First-principles data

crystal; case; functional; additional inter-reactant Mo–Al bond distance [angstrom]; bond order (Mayer) of the additional Mo···Al bonding interaction between the reactants; additional inter-reactant Mo–H bond distance [angstrom]; bond order (Mayer) of the additional Mo···H bonding interaction between the reactants; additional inter-reactant Cl–Al bond distance [angstrom]; bond order (Mayer) of the additional Cl···Al bonding interaction between the reactants
the product complex of the gas-phase ligand exchange MoH2Cl3 + AlH3 → MoH3Cl2 + AlH2Cl; doublet; ωB97X-V; 2.95; 0.26; 1.81; 0.50; 2.27; 0.64